formula & space group & theory & remark & ΔH_f [eV atom⁻¹] \\
\hline
trigonal Mo3WN4 & P-3m1 & GGA-PBE & doubtful: it includes the strain energy of another functional's geometry & -0.33 \\